Simulation summary

compound  symmetry  theory  remark  magnetic moment per atom [μB/atom]
Ti5Sn  Cmmm  r²SCAN  -  0.00
silver lead sulfide Ag2PbS3  Cmc21  r²SCAN  -  0.00
rubidium ruthenium sulfide RbRu2S2  I4/mmm  r²SCAN  -  0.00
lithium tin nitride LiSnN  P63mc  HSE06+D3  -  0.00
Li-Co-Al compound LiCo5Al6  P-3m1  r²SCAN  -  0.00
Sr16InRh7Ta8O48  I4/m  r²SCANh  -  0.00
Ca3GeN3  R-3  HSE06  -  0.00
Ce-Ni-Sn compound CeNi2Sn2  P4/nmm  r²SCAN  -  0.00
PtCa16Si7O32  Cm  r²SCAN  -  0.04
Y3AsTe2  I4/mmm  r²SCAN  -  0.00
Sr-Cu-Zn compound Sr3Cu3Zn  Imm2  r²SCAN  -  0.00
Pr-Cu-Al compound PrCu4Al8  I4/mmm  r²SCAN  4f moments left out  0.00
Cu3PS4  Pmn21  HSE06  -  0.00
Sr-Sn compound Sr3Sn5  Cmcm  BEEF-vdW  -  0.00
niobium selenide Nb3Se4  P63/m  r²SCAN  -  0.00
Be16OTe8S7  I-4  r²SCANh  -  0.00
Zn7CdTe8O32  C2  r²SCANh  -  0.00
Bi8Ag7LiK8Cl40  C2  HSEsol  -  0.00
NiIn15Te8S16  Cm  HSEsol  the magnetic order is undecided  0.00
TiSi2O6  C2  r²SCAN  -  0.00
strontium copper oxide Sr5Cu2O8  I4/mmm  r²SCAN  -  0.00
neodymium gallium antimonide NdGaSb2  I-42d  r²SCAN+rVV10  4f moments left out  0.00
strontium calcium oxide SrCa5O6  C2/m  LDA  -  0.00
Y-Ni-Al compound YNiAl2  Cmcm  r²SCAN  -  0.00
chromium titanium fluoride CrTi2F9  Cm  r²SCAN+U  -  0.08
Sm-Pd-Ga compound Sm2PdGa3  Cm  r²SCAN  4f moments left out  0.00
NaMg4Pd5  P4/mmm  r²SCAN  -  0.00
Fe-Zn compound FeZn2  I4/mmm  r²SCAN  -  0.87
Ba-W compound BaW31  Fm-3m  r²SCAN  -  0.00
Li5Sn2  R-3m  r²SCAN  -  0.00
Ag2ZnSiTeS3  Cm  r²SCAN  -  0.00
Sc4PdTe  Pnma  r²SCAN  the magnetic order is undecided  0.00